SiO2 on Si(001) (model 2), O atom (bonded to 2 Si at 1.62 to 1.64 Å with an angle of 145°; 4.3 Å from the defect's centre; 0.9 Å into the amorphous SiO2 from the interface) at an O vacancy (charge 0; 0.9 Å into the Si from the interface) in a stack | HSE06 hybrid DFT (remark: one small model of the interface) | ground-state intrinsic atomic orbital (IAO) charge on the oxygen atom: -0.91 e
HfO2/SiO2 (Al-doped) on Si(001), O atom (bonded to 2 Si at 1.60 to 1.66 Å with an angle of 165°; 1.3 Å into the amorphous SiO2 from the Si/SiO2 interface at the channel's lower face) in a stack | HSE06 hybrid DFT (remark: one small model of the interface) | ground-state intrinsic atomic orbital (IAO) charge on the oxygen atom: -0.89 e